Formula, Symmetry, System, Method, Remark, Result
two-atom system of uncharged Ca and Re in free space, -, "most stable electronic state found, E = 0 for the dissociated atoms", scalar-relativistic PBE0, not checked against measurements, pair interaction energy at an interatomic distance of 0.7 Å 633.1 eV; pair interaction energy at an interatomic distance of 0.8 Å 373.9 eV; pair interaction energy at an interatomic distance of 0.9 Å 225.7 eV
a regular O atom near the interface of amorphous Al2O3 on bixbyite In2O3(001), -, "1.1 Å into the amorphous Al2O3 from interface 2, total charge +1, reaction: O-H → H on another O, sought towards the channel's middle", HISS, one path at one site in one model; not checked against measurements, Ea (forward) 0.35 eV; reverse activation energy 0.43 eV; ΔE = E_final − E_initial -0.09 eV
gas-phase dissociative electron attachment e⁻ + As(vinyl)2 → As(vinyl) + C2H3⁻, -, -, r2SCAN-D4//ωB97X-D3(BJ), not checked against measurements, thermodynamic threshold energy at 0 K 2.51 eV
"aqueous conversion of [TiO(C2H3O2)(OH)2(H2O)2]⁻ (distorted octahedral, singlet, ligand bound by 1 carboxyl O) to [Ti(C2H3O2)(OH)4]⁻ (trigonal bipyramidal, singlet, ligand bound by 1 carboxyl O)", -, "balanced by liquid water; ligand, in any protonation state: acetate", PBE0-D3(BJ)/SMD//B3LYP-D4 with no outer waters, not checked against measurements, standard Gibbs free energy change at 25 °C -20.5 kJ/mol
adsorbed SiOCH(CH₂N(CH₃)₂)(CH₃) on the (111) surface of copper, -, -, rev-vdW-DF2, -, "shortest Si-Cu distance (adsorbate Si, surface Cu) 2.25 Å; longest C-C bond length in the adsorbate 1.54 Å; maximum C–N bond distance in the adsorbate 1.48 Å; C–O bond distance in the adsorbate 1.45 Å; O–Si bond distance in the adsorbate 1.65 Å"
Ga1 Li2 Pt1, #216, crystal structure from r2SCAN, r2SCAN + spin-orbit coupling + Boltzmann transport with a constant mean free path, not checked against measurements, "orbital MR (B ⊥ I, Bλ = 100 T nm, three-axis average) 0.29 %; orbital MR (B ⊥ I, Bλ = 1000 T nm, three-axis average) 15 %; orbital magnetoresistance with field parallel to current (average of three axes, B times mean free path = 100 T nm) 0.15 %; orbital magnetoresistance with field parallel to current (average of three axes, B times mean free path = 1000 T nm) 6.4 %"
(110) surface of molybdenum with a 2×1 superstructure of oxygen in threefold hollows at half-monolayer coverage, -, "Br atom (bonded to Hf) of intact adsorbed HfBr4, 0.89 nm⁻² coverage", PBEsol ΔSCF on r2SCAN+rVV10 geometries, "its lab check passed, but had no case like this; partly dissociated, with a bond stretched by over 18%", "EB(Br 3d5/2) (EF = 0, calibrated to one experimental line) 69.05 eV"
clean β-Ga₂O₃(010) surface, -, "reaction Ga(acac)3* + 3 H* (on O) → Ga vacancy holding 3 H + Ga(acac)3(g) at a top Ga atom (originally bonded to 3 O), 1.37 nm² surface cell", RPBE//r2SCAN+rVV10, "not checked against measurements; crowded by its periodic images; the surface is metastable, as it has a lower form", energy to desorb the etch product -0.23 eV
silicon, -, "point defect Reᵢ, most stable configuration of each charge state", HSE, -, isotropic elastic dipole in charge state -1 with the Fermi level at the VBM (positive for lattice expansion) -1.1 eV
"hydrogen-passivated (2×1) reconstruction of the silicon (001) surface, outside the reaction site", -, "reaction B2H6(g) → BH3* + BH3(g) (dissociative adsorption; one BH3 stays on the Si atom) at the two atoms of one dimer (bare Si and bare P), 2.36 nm² surface cell", r2SCAN+rVV10, -, ZPE correction to the adsorption energy of the unreacted adsorbed state 0.03 eV; zero-point energy correction to the reaction energy from the separated reactants to the separated products -0.24 eV
osmium, #194, "unsupported (0001) film with a thickness of 4.1 nm, made, 19 ML, T = 300 K, I ∥ [11-20]", PBEsol + non-self-consistent spin-orbit coupling on rescaled r2SCAN geometries, not checked against measurements; a lower magnetic state may have been missed, ballistic conductance per unit width for a Fermi level shift of -0.2 eV 60.0 G₀/nm; ballistic conductance per unit width for a Fermi level shift of -0.1 eV 60.6 G₀/nm; ballistic conductance per unit width for a Fermi level shift of +0.1 eV 63.7 G₀/nm; ballistic conductance per unit width for a Fermi level shift of +0.2 eV 64.9 G₀/nm
anatase titanium dioxide, #141, "point defect Cu_Ti, charge 0, spin 3/2, about C2v symmetry, nucleus: O with 2 Ti at 1.90 to 1.94 Å and 1 Cu at 1.99 Å, 1.99 Å from the atom with the most spin, mean of 2 alike", PBEsol on HSE06 geometries, "a lower, rearranged state exists", ¹⁷O isotropic hyperfine coupling constant -19.1 MHz; electron–nuclear dipolar coupling constant T for ¹⁷O (A∥ = A_iso + 2T) -6.62 MHz; eQV_zz/h at the ¹⁷O nucleus -3.84 MHz; Voronoi atomic spin population ρ 0.134 electrons
CH₃CH₂CH₂CH₃ adsorbed on the W (110) facet, -, -, r2SCAN+rVV10//rev-vdW-DF2, the same calculation in rev-vdW-DF2 missed its lab check, "adsorption energy, with more negative values meaning stronger binding -0.60 eV; E_form using CH₄ gas and H₂ gas as references 1.62 eV"
the reaction AlHF* → AlF* + H* on Rh(111), -, -, optB88-vdW//rev-vdW-DF2, this method puts whole depositions too far uphill; a bond is so stretched that an adsorbate may be little more than its pieces, ΔE_rxn (species adsorbed separately) -0.06 eV
wurtzite Al₀.₆₇Sc₀.₃₃N with 12.5% Gd on the cation sublattice, -, "0 GPa, one Al₂₆Sc₁₆Gd₆N₄₈ quasirandom supercell, spatially uniform +P to −P switching through P6_3/mmc", HSE06 on r2SCAN+rVV10 geometries, 4f levels left out, theoretical band-gap energy (at the transition state) 2.13 eV
OH-terminated amorphous HfO₂ (6.7 OH nm⁻²), -, "reaction Hf(NEtMe)4 → HfC12H32N4(H)* (in which the surface's O-H bond parts, with what it took from the surface in brackets; Hf(NEtMe)4 = tetrakis(ethylmethylamido)hafnium) at a full inhibitor layer of acetylacetone (enol) (bound by Hacac + OH* → C5H7O2* + H2O; 3.3 per nm²), 1.19 nm² supercell", HSE06-D3(BJ)//r2SCAN+rVV10, not checked against measurements; one patch of a glass that a learned potential made, "apparent activation energy relative to the separated reactants 0.72 eV; shift of the transition-state energy by the inhibitor, inhibited less uninhibited surface, each at its best site 2.48 eV"